Crystal  Space group  Functional  Remark  Density of states N(E) averaged over approximately EF ± 0.2 eV [states/eV per atom]  ⟨vF⟩ [10⁵ m/s]
CaO2  Fm-3m  SCAN  doubtful: a missing or small moment may come from starting with too little spin, or none  2.001  2.137